DFT results

compound; system; functional; remark; result
two-atom system of uncharged Na and Y in free space; lowest-energy state found, separate α and β spatial orbitals; scalar-relativistic r2SCAN; -; "total spin squared ⟨S²⟩ at an interatomic distance of 0.2 Å 0.00; total spin squared ⟨S²⟩ at an interatomic distance of 0.25 Å 0.00; total spin squared ⟨S²⟩ at an interatomic distance of 0.3 Å 0.00; total spin squared ⟨S²⟩ at an interatomic distance of 0.35 Å 0.00; total spin squared ⟨S²⟩ at an interatomic distance of 0.4 Å 0.00; total spin squared ⟨S²⟩ at an interatomic distance of 0.45 Å 0.00"
two-atom system of uncharged Al and Sn in free space; lowest-energy state found, separate α and β spatial orbitals; scalar-relativistic r2SCAN; -; "total spin squared ⟨S²⟩ at an interatomic distance of 0.2 Å 0.75; total spin squared ⟨S²⟩ at an interatomic distance of 0.25 Å 0.75; total spin squared ⟨S²⟩ at an interatomic distance of 0.3 Å 3.76; total spin squared ⟨S²⟩ at an interatomic distance of 0.35 Å 0.75; total spin squared ⟨S²⟩ at an interatomic distance of 0.45 Å 0.75; total spin squared ⟨S²⟩ at an interatomic distance of 0.5 Å 0.76"
two-atom system of uncharged Al and Xe in free space; lowest-energy state found, separate α and β spatial orbitals; scalar-relativistic r2SCAN; -; "total spin squared ⟨S²⟩ at an interatomic distance of 2 Å 0.77; total spin squared ⟨S²⟩ at an interatomic distance of 2.2 Å 0.77; total spin squared ⟨S²⟩ at an interatomic distance of 2.4 Å 0.77; total spin squared ⟨S²⟩ at an interatomic distance of 2.6 Å 0.77; total spin squared ⟨S²⟩ at an interatomic distance of 2.8 Å 0.76; total spin squared ⟨S²⟩ at an interatomic distance of 3 Å 0.76"
two-atom system of uncharged Be and Zn in free space; lowest-energy state found, separate α and β spatial orbitals; scalar-relativistic r2SCAN; -; "total spin squared ⟨S²⟩ at an interatomic distance of 0.1 Å 2.01; total spin squared ⟨S²⟩ at an interatomic distance of 0.125 Å 2.01; total spin squared ⟨S²⟩ at an interatomic distance of 0.15 Å 2.01; total spin squared ⟨S²⟩ at an interatomic distance of 0.2 Å 2.02; total spin squared ⟨S²⟩ at an interatomic distance of 0.25 Å 2.02; total spin squared ⟨S²⟩ at an interatomic distance of 0.3 Å 2.02"
two-atom system of uncharged O and Cd in free space; lowest-energy state found, separate α and β spatial orbitals; scalar-relativistic r2SCAN; -; "total spin squared ⟨S²⟩ at an interatomic distance of 0.5 Å 0.00; total spin squared ⟨S²⟩ at an interatomic distance of 0.6 Å 0.00; total spin squared ⟨S²⟩ at an interatomic distance of 0.7 Å 0.00; total spin squared ⟨S²⟩ at an interatomic distance of 0.8 Å 0.00; total spin squared ⟨S²⟩ at an interatomic distance of 0.9 Å 0.00; total spin squared ⟨S²⟩ at an interatomic distance of 1 Å 0.00"
isolated neutral Zn–Zn atom pair; lowest-energy state found, separate α and β spatial orbitals; scalar-relativistic r2SCAN; -; "total spin squared ⟨S²⟩ at an interatomic distance of 0.6 Å 2.00; total spin squared ⟨S²⟩ at an interatomic distance of 0.7 Å 0.00; total spin squared ⟨S²⟩ at an interatomic distance of 0.8 Å 2.01; total spin squared ⟨S²⟩ at an interatomic distance of 0.9 Å 2.20; total spin squared ⟨S²⟩ at an interatomic distance of 1 Å 2.21; total spin squared ⟨S²⟩ at an interatomic distance of 1.1 Å 2.01"
two-atom system of uncharged Ru and Tl in free space; lowest-energy state found, separate α and β spatial orbitals; scalar-relativistic r2SCAN; -; "total spin squared ⟨S²⟩ at an interatomic distance of 0.9 Å 0.76; total spin squared ⟨S²⟩ at an interatomic distance of 1 Å 0.76; total spin squared ⟨S²⟩ at an interatomic distance of 1.1 Å 0.76; total spin squared ⟨S²⟩ at an interatomic distance of 1.2 Å 1.10; total spin squared ⟨S²⟩ at an interatomic distance of 1.3 Å 0.87; total spin squared ⟨S²⟩ at an interatomic distance of 1.4 Å 0.78"
two-atom system of uncharged Zr and Mo in free space; lowest-energy state found, separate α and β spatial orbitals; scalar-relativistic r2SCAN; -; "total spin squared ⟨S²⟩ at an interatomic distance of 1.3 Å 0.00; total spin squared ⟨S²⟩ at an interatomic distance of 1.4 Å 0.00; total spin squared ⟨S²⟩ at an interatomic distance of 1.5 Å 0.00; total spin squared ⟨S²⟩ at an interatomic distance of 1.6 Å 0.00; total spin squared ⟨S²⟩ at an interatomic distance of 1.8 Å 2.01; total spin squared ⟨S²⟩ at an interatomic distance of 2 Å 2.33"
an isolated pair of neutral O and Rb atoms; lowest electronic state found, spin-unrestricted; scalar-relativistic r2SCAN; -; "total spin squared ⟨S²⟩ at an interatomic distance of 0.45 Å 0.76; total spin squared ⟨S²⟩ at an interatomic distance of 0.5 Å 0.75; total spin squared ⟨S²⟩ at an interatomic distance of 0.6 Å 0.75; total spin squared ⟨S²⟩ at an interatomic distance of 0.7 Å 0.75; total spin squared ⟨S²⟩ at an interatomic distance of 0.8 Å 0.75; total spin squared ⟨S²⟩ at an interatomic distance of 0.9 Å 0.75"
two-atom system of uncharged Br and Pb in free space; lowest-energy state found, separate α and β spatial orbitals; scalar-relativistic r2SCAN; -; "total spin squared ⟨S²⟩ at an interatomic distance of 0.35 Å 0.75; total spin squared ⟨S²⟩ at an interatomic distance of 0.4 Å 3.77; total spin squared ⟨S²⟩ at an interatomic distance of 0.45 Å 3.77; total spin squared ⟨S²⟩ at an interatomic distance of 0.5 Å 3.79; total spin squared ⟨S²⟩ at an interatomic distance of 0.6 Å 3.76; total spin squared ⟨S²⟩ at an interatomic distance of 0.7 Å 3.76"
two-atom system of uncharged He and Hf in free space; lowest-energy state found, separate α and β spatial orbitals; scalar-relativistic r2SCAN; -; "total spin squared ⟨S²⟩ at an interatomic distance of 0.8 Å 2.01; total spin squared ⟨S²⟩ at an interatomic distance of 0.9 Å 2.01; total spin squared ⟨S²⟩ at an interatomic distance of 1 Å 2.01; total spin squared ⟨S²⟩ at an interatomic distance of 1.1 Å 2.01; total spin squared ⟨S²⟩ at an interatomic distance of 1.2 Å 2.01; total spin squared ⟨S²⟩ at an interatomic distance of 1.3 Å 2.02"
two-atom system of uncharged Cl and Lu in free space; lowest-energy state found, separate α and β spatial orbitals; scalar-relativistic r2SCAN; -; "total spin squared ⟨S²⟩ at an interatomic distance of 0.3 Å 0.00; total spin squared ⟨S²⟩ at an interatomic distance of 0.35 Å 0.00; total spin squared ⟨S²⟩ at an interatomic distance of 0.4 Å 0.00; total spin squared ⟨S²⟩ at an interatomic distance of 0.45 Å 2.00; total spin squared ⟨S²⟩ at an interatomic distance of 0.5 Å 0.00; total spin squared ⟨S²⟩ at an interatomic distance of 0.6 Å 0.00"
two-atom system of uncharged Na and Cs in free space; lowest-energy state found, separate α and β spatial orbitals; scalar-relativistic r2SCAN; -; "total spin squared ⟨S²⟩ at an interatomic distance of 0.6 Å 2.01; total spin squared ⟨S²⟩ at an interatomic distance of 0.7 Å 0.00; total spin squared ⟨S²⟩ at an interatomic distance of 0.8 Å 0.00; total spin squared ⟨S²⟩ at an interatomic distance of 0.9 Å 0.00; total spin squared ⟨S²⟩ at an interatomic distance of 1 Å 0.00; total spin squared ⟨S²⟩ at an interatomic distance of 1.1 Å 0.00"
two-atom system of uncharged O and Hf in free space; lowest-energy state found, separate α and β spatial orbitals; scalar-relativistic r2SCAN; -; "total spin squared ⟨S²⟩ at an interatomic distance of 1.1 Å 0.59; total spin squared ⟨S²⟩ at an interatomic distance of 1.2 Å 0.41; total spin squared ⟨S²⟩ at an interatomic distance of 1.3 Å 0.33; total spin squared ⟨S²⟩ at an interatomic distance of 1.4 Å 0.31; total spin squared ⟨S²⟩ at an interatomic distance of 1.5 Å 0.34"
two-atom system of uncharged Y and Hg in free space; lowest-energy state found, separate α and β spatial orbitals; scalar-relativistic r2SCAN; -; "total spin squared ⟨S²⟩ at an interatomic distance of 2.4 Å 3.76; total spin squared ⟨S²⟩ at an interatomic distance of 2.6 Å 1.33; total spin squared ⟨S²⟩ at an interatomic distance of 2.8 Å 1.31; total spin squared ⟨S²⟩ at an interatomic distance of 3 Å 1.28"
two-atom system of uncharged N and Sc in free space; lowest-energy state found, separate α and β spatial orbitals; scalar-relativistic r2SCAN; the basis may hold a barely bound electron too tightly; total spin squared ⟨S²⟩ at an interatomic distance of 0.5 Å 1.00